First-principles data

Fe3NaO2N2 [R-3m, rhombohedral]
functional: r2SCAN
theoretical bandgap energy: 0.0 eV

ReO2 [I4/mcm, tetragonal]
functional: PBE
theoretical bandgap energy: 0.0 eV

SnRb2F6 [P-3m1, trigonal]
functional: r2SCAN0
theoretical bandgap energy: 9.5 eV

InAuLu [F-43m, cubic]
functional: r2SCAN
theoretical bandgap energy: 0.0 eV

Rb2SF6 [C2/m, monoclinic]
functional: r2SCAN
theoretical bandgap energy: 4.9 eV

K2CoSnO4 [I-4]
functional: r2SCAN+U
theoretical bandgap energy: 1.7 eV

AuPdCsCl6 [F-43m, cubic]
functional: r2SCAN+rVV10
theoretical bandgap energy: 0.0 eV

OsTh2Si3 [Imm2, orthorhombic]
functional: r2SCAN
theoretical bandgap energy: 0.0 eV